Calculations on the Cu-O pair (Cu on Ru's site and interstitial O) in Ru (P63/mmc) (96-site supercell, 2.83 Å apart, sharing 3 host neighbours, O beside 4 Ru) with RPBE on rescaled r2SCAN geometries (remark: not checked against measurements; the interaction reaches far, so further shells and periodic images may matter; may not be converged with the k-mesh) yield an Eb (positive if bound) of 0.027 eV.